DFT results

HfCo2B2 (space group I4/mmm), F substituting for B, 1 in 10; GAM; N(E) within ~0.4 eV of E_F: 0.644 states/eV per atom